formula, case, method, remark, result
LaScO₃ perovskite, "pseudomorphic (001) layer, equibiaxial strain -3%, crystal symmetry P21/m, pseudocubic axis convention a ≤ b", PBEsol on r²SCAN+rVV10 geometries, not checked against measurements, average BEC of O along a -2.82 e; ⟨Z*bb⟩ of O -2.70 e; average Born effective charge of O along the c axis -2.76 e
layered perovskite Sr₃Ti₂O₇ (Ruddlesden-Popper) with 2 K in place of Sr and 2 Ta in place of Ti for every 2 formula units, "lowest arrangement found, stress-free, space group C2, the ideal Ruddlesden-Popper cell's axes a ≤ b", PBEsol on r²SCAN+rVV10 geometries, not checked against measurements, average BEC of O along a -2.91 e; ⟨Z*bb⟩ of O -2.91 e; average Born effective charge of O along the c axis -2.53 e
CaTiO₃ perovskite, "(001) film, -1% epitaxial strain, Pm phase, pseudocubic setting a ≤ b", PBEsol on r²SCAN+rVV10 geometries, not checked against measurements, average BEC of O along a -3.14 e; ⟨Z*bb⟩ of O -3.14 e; average Born effective charge of O along the c axis -3.06 e
B1 MgO with 2 substitutional Be on the Mg sublattice per 16-formula-unit supercell, "one quasi-random cell, (001) film clamped to the lattice of VN, space group P1, pseudocubic axes a ≤ b", PBEsol on r²SCAN+rVV10 geometries, not checked against measurements, average BEC of O along a -1.95 e; ⟨Z*bb⟩ of O -1.96 e; average Born effective charge of O along the c axis -1.97 e
perovskite BaTiO3, "(001) film at -1% biaxial strain, space group Cm, pseudocubic axes a ≤ b", PBEsol on r²SCAN+rVV10 geometries, not checked against measurements; functionals give different space groups, average BEC of O along a -3.13 e; ⟨Z*bb⟩ of O -3.13 e; average Born effective charge of O along the c axis -2.82 e
anatase TiO2 with 1 Ge for Ti in 8 formula units, "stress-free, space group P-42m, the ideal anatase cell's axes a ≤ b", PBEsol on r²SCAN+rVV10 geometries, not checked against measurements, average BEC of O along a -3.07 e; ⟨Z*bb⟩ of O -3.07 e; average Born effective charge of O along the c axis -2.74 e
8-formula-unit anatase TiO₂ supercell with 7 Sn substituted for Ti, "space group P4̄2m, single quasi-random configuration, relaxed stress-free cell, referred to ideal anatase axes with a ≤ b", PBEsol on r²SCAN+rVV10 geometries, not checked against measurements, average BEC of O along a -2.19 e; ⟨Z*bb⟩ of O -2.19 e; average Born effective charge of O along the c axis -2.15 e
TbScO₃ perovskite, "Pnma phase, no external stress, a ≤ b ≤ c in pseudocubic notation", PBEsol on r²SCAN+rVV10 geometries, not checked against measurements, average BEC of O along a -2.70 e; ⟨Z*bb⟩ of O -2.70 e; average Born effective charge of O along the c axis -2.47 e
rutile TiO2 with 2 Lu for Ti and 1 O vacancy in 16 formula units, "lowest arrangement found, stress-free, space group P1, the ideal rutile cell's axes a ≤ b", PBEsol on r²SCAN+rVV10 geometries, not checked against measurements; the rutile cell can't hold a distortion that may lower it, average BEC of O along a -2.82 e; ⟨Z*bb⟩ of O -2.81 e; average Born effective charge of O along the c axis -3.37 e
LaAlO₃ perovskite, "(001) film at +3% biaxial strain, space group Imma, pseudocubic axes a ≤ b", PBEsol on r²SCAN+rVV10 geometries, not checked against measurements, average BEC of O along a -2.48 e; ⟨Z*bb⟩ of O -2.48 e; average Born effective charge of O along the c axis -2.39 e
perovskite AgTaO3, "stress-free, space group R-3c, pseudocubic axes a ≤ b ≤ c", PBEsol on r²SCAN+rVV10 geometries, not checked against measurements, average BEC of O along a -3.42 e; ⟨Z*bb⟩ of O -3.42 e; average Born effective charge of O along the c axis -3.42 e
anatase TiO2 with 2 Sc for Ti and 2 interstitial Li in 8 formula units, "lowest arrangement found, stress-free, space group P-1, the ideal anatase cell's axes a ≤ b", PBEsol on r²SCAN+rVV10 geometries, not checked against measurements; functionals give different space groups, average BEC of O along a -2.95 e; ⟨Z*bb⟩ of O -2.89 e; average Born effective charge of O along the c axis -2.61 e; average BEC of Li along a 0.90 e; ⟨Z*bb⟩ of Li 0.86 e; average Born effective charge of Li along the c axis 0.92 e
Ba₃Zr₂O₇ in the Ruddlesden-Popper structure, "(001) film at -2% biaxial strain, space group Ccce, the ideal Ruddlesden-Popper cell's axes a ≤ b", PBEsol on r²SCAN+rVV10 geometries, not checked against measurements, average BEC of O along a -2.87 e; ⟨Z*bb⟩ of O -2.87 e; average Born effective charge of O along the c axis -2.77 e
anatase TiO2 with 1 Sn for Ti in 8 formula units, "(101) film at 0% biaxial strain, space group P-42m, the ideal anatase cell's axes", PBEsol on r²SCAN+rVV10 geometries, not checked against measurements, average BEC of O along a -3.07 e; ⟨Z*bb⟩ of O -3.07 e; average Born effective charge of O along the c axis -2.71 e
CaZrO₃ perovskite, "(001) film at +3% biaxial strain, space group Cc, pseudocubic axes a ≤ b", PBEsol on r²SCAN+rVV10 geometries, not checked against measurements, average BEC of O along a -2.66 e; ⟨Z*bb⟩ of O -2.66 e; average Born effective charge of O along the c axis -2.69 e
perovskite-phase CaTiO₃ with La occupying 2 of the Ca sites and Al occupying 2 of the Ti sites in 8 formula units, "one SQS supercell relaxed to zero stress, P1 symmetry, pseudocubic a ≤ b ≤ c", PBEsol on r²SCAN+rVV10 geometries, not checked against measurements, average BEC of O along a -2.86 e; ⟨Z*bb⟩ of O -2.86 e; average Born effective charge of O along the c axis -2.90 e
Ruddlesden-Popper Ca2ZrO4, "stress-free, space group Pbca, the ideal Ruddlesden-Popper cell's axes a ≤ b", PBEsol on r²SCAN+rVV10 geometries, not checked against measurements, average BEC of O along a -2.58 e; ⟨Z*bb⟩ of O -2.58 e; average Born effective charge of O along the c axis -2.47 e
(111) superlattice composed of the perovskites SrTiO₃ and LaAlO₃, "2 and 2 cation planes in turn, stress-free, space group R3, pseudocubic axes a ≤ b ≤ c", PBEsol on r²SCAN+rVV10 geometries, not checked against measurements; functionals give different space groups, average BEC of O along a -2.73 e; ⟨Z*bb⟩ of O -2.73 e; average Born effective charge of O along the c axis -2.73 e
anatase TiO2 with 1 Be for Ti and 1 interstitial Be in 16 formula units, "lowest arrangement found, stress-free, space group P1, the ideal anatase cell's axes a ≤ b", PBEsol on r²SCAN+rVV10 geometries, not checked against measurements, average BEC of O along a -2.89 e; ⟨Z*bb⟩ of O -3.10 e; average Born effective charge of O along the c axis -2.70 e
SrTiO₃ perovskite, "(110)-oriented film under +0.5% biaxial strain, space group P1, pseudocubic setting with a ≤ b", PBEsol on r²SCAN+rVV10 geometries, not checked against measurements; its symmetry isn't settled, average BEC of O along a -3.23 e; ⟨Z*bb⟩ of O -3.22 e; average Born effective charge of O along the c axis -3.13 e
anatase cell of 16 TiO₂ units in which boron replaces 2 of the titanium atoms and 1 oxygen atom is missing, "lowest in energy of the arrangements tried, relaxed to σij = 0, P1̄ space group, indexed on the ideal anatase cell with a ≤ b", PBEsol on r²SCAN+rVV10 geometries, not checked against measurements, average BEC of O along a -2.97 e; ⟨Z*bb⟩ of O -2.81 e; average Born effective charge of O along the c axis -2.60 e
rutile TiO2 with 4 Mg for Ti and 8 Ta for Ti in 12 formula units, "lowest arrangement found, stress-free, space group P42/mnm, the ideal rutile cell's axes a ≤ b", PBEsol on r²SCAN+rVV10 geometries, not checked against measurements, average BEC of O along a -2.67 e; ⟨Z*bb⟩ of O -2.67 e; average Born effective charge of O along the c axis -3.03 e
Sr₅Ti₄O₁₃ in the Ruddlesden-Popper structure, "(001) film at -0.5% biaxial strain, space group Ccce, the ideal Ruddlesden-Popper cell's axes a ≤ b", PBEsol on r²SCAN+rVV10 geometries, not checked against measurements, average BEC of O along a -3.18 e; ⟨Z*bb⟩ of O -3.18 e; average Born effective charge of O along the c axis -2.97 e
a (100) superlattice of rutile TiO2 and SiO2, "1 and 3 cation planes in turn, stress-free, space group P2/m, the ideal rutile cell's axes", PBEsol on r²SCAN+rVV10 geometries, not checked against measurements, average BEC of O along a -2.12 e; ⟨Z*bb⟩ of O -2.12 e; average Born effective charge of O along the c axis -2.50 e
rutile-type TiO₂ incorporating 1 Be on the Ti sublattice and 1 Be in the interstices per 8 formula units, "lowest-energy arrangement identified, zero stress, space group P1, ideal rutile cell setting with a ≤ b", PBEsol on r²SCAN+rVV10 geometries, not checked against measurements; the rutile cell is partly reconstructed, average BEC of O along a -2.80 e; ⟨Z*bb⟩ of O -2.76 e; average Born effective charge of O along the c axis -3.25 e
"SrHfO₃ (perovskite, 8 f.u.) with 1 Mg-for-Hf and 2 Ta-for-Hf substitutions", "lowest-energy configuration found, zero stress, space group P1̄, pseudocubic axes with a ≤ b ≤ c", PBEsol on r²SCAN+rVV10 geometries, not checked against measurements, average BEC of O along a -2.72 e; ⟨Z*bb⟩ of O -2.69 e; average Born effective charge of O along the c axis -2.70 e
periodic stack of TiO₂ and ZrO₂ (001) layers sharing one rutile lattice, "1 and 1 cation planes in turn, stress-free, space group Cmc21, the ideal rutile cell's axes a ≤ b", PBEsol on r²SCAN+rVV10 geometries, not checked against measurements, average BEC of O along a -2.87 e; ⟨Z*bb⟩ of O -2.87 e; average Born effective charge of O along the c axis -3.07 e
anatase cell of 16 TiO₂ units with gallium replacing 1 of the titanium atoms and 1 H in the interstices, "most stable arrangement identified, P1 cell fully relaxed at 0 GPa, ideal anatase axis convention with a ≤ b", PBEsol on r²SCAN+rVV10 geometries, not checked against measurements, average BEC of O along a -3.18 e; ⟨Z*bb⟩ of O -3.10 e; average Born effective charge of O along the c axis -2.74 e; average BEC of H along a 0.66 e; ⟨Z*bb⟩ of H 0.56 e; average Born effective charge of H along the c axis 0.46 e
a (110) superlattice of rutile TiO2 and SiO2, "2 and 2 cation planes in turn, stress-free, space group Pmma, the ideal rutile cell's axes a ≤ b", PBEsol on r²SCAN+rVV10 geometries, not checked against measurements, average BEC of O along a -2.44 e; ⟨Z*bb⟩ of O -2.44 e; average Born effective charge of O along the c axis -2.95 e
"TiO₂:Si (rutile, 1 Si_Ti in 8 f.u.)", "(110) thin film at an equibiaxial strain of -2%, C2/m phase, axes of the rutile prototype with a ≤ b", PBEsol on r²SCAN+rVV10 geometries, not checked against measurements; for one orientation of the dopants, average BEC of O along a -2.76 e; ⟨Z*bb⟩ of O -2.76 e; average Born effective charge of O along the c axis -3.40 e
"TiO₂:Ge (rutile, 1 Ge_Ti in 8 f.u.)", "coherent (110) epilayer on IrO₂ substrate, SG Cm, ideal rutile crystal axes (a ≤ b)", PBEsol on r²SCAN+rVV10 geometries, not checked against measurements; for one orientation of the dopants, average BEC of O along a -3.03 e; ⟨Z*bb⟩ of O -3.03 e; average Born effective charge of O along the c axis -3.18 e
anatase-based superlattice with TiO₂ and HfO₂ layers parallel to the (001) plane, "1 and 1 cation planes in turn, stress-free, space group C2, the ideal anatase cell's axes a ≤ b", PBEsol on r²SCAN+rVV10 geometries, not checked against measurements, average BEC of O along a -2.83 e; ⟨Z*bb⟩ of O -2.83 e; average Born effective charge of O along the c axis -2.61 e